Simulation summary

Q: What does PBE+D3(BJ) give for zinc-blende CdS (F-43m)?
A: The Poisson's ratio (Hill) is 0.378, the longitudinal sound velocity vl (polycrystalline) is 4.114 km s⁻¹, the aggregate shear-wave velocity VS is 1.821 km s⁻¹ and the θD^el is 208.4 K.
In the lab, CdS (P63mc) shows a Debye temperature of 210 K (300 K). In the lab, CdS (hexagonal, P63mc) shows a Poisson's ratio of 0.38 (293 K, polycrystal average from single-crystal data). In the lab, CdS (wurtzite, P63mc) shows a longitudinal speed of sound of 4.24 km/s and a transverse speed of sound of 1.84 km/s.